Calculated properties

Ti2Ni2GeSi [Pmn21], (100) surface, 7.3 Å film by DFT-PBEsol → WF 4.50 eV